DFT results

Within rev-vdW-DF2, a (100) surface slab of V4Rh5 (about 8 Å thick ({110} on the underlying cubic axes), with Ir for the outermost Rh) is found to have a WF of 4.91 eV.
The (100) facet of ordered Ta0.75Nb0.25P [Imm2, no. 44] (8.2 Å film) was studied in HSEsol, where its WF equals 4.22 eV.
The (11-20) surface of HfTiNbN3 [P3m1] (4.6 Å film) was studied in r2SCAN, where its WF equals 3.46 eV.
Within HSE06, a (010) surface slab of MgPdF4 (about 13 Å thick ({110} on the underlying tetragonal axes)) is found to have a WF of 6.14 eV.
The (0001) facet of Ag3Sn [P6_3/mmc, no. 194] (4.7 Å film) was studied in r2SCAN (remark: doubtful), where its WF equals 4.32 eV.
The (010) facet of Pd13Si2 [P-1, no. 2] (12.0 Å film) was studied in HSE06, where its WF equals 4.73 eV.
Within r2SCAN, the (001) surface of MgCu4P2 [P42/mnm] (5.6 Å film) is found to have a WF of 5.05 eV.
The (100) facet of Sr2CuOsO6 [I4/m, no. 87] (10.7 Å film) was studied in PBEsol (remark: doubtful), where its WF equals 4.71 eV.
Within PBEsol, the (100) facet of GdFe2B2 [I4/mmm, no. 139] (7.2 Å film) is found to have a WF of 4.28 eV.
Within HSE06, the (10-10) facet of Y3MnAl3Ge2 [P-62m, no. 189] (17.9 Å film) (remark: not the ground state) is found to have a WF of 2.90 eV.
The (100) facet of SnTe5 [P2/m, no. 10] (11.0 Å film) was studied in PBEsol, where its WF equals 5.01 eV.
The (10-10) facet of Au7Cu2 [P-62m, no. 189] (6.7 Å film) was studied in r2SCAN (remark: doubtful), where its WF equals 5.15 eV.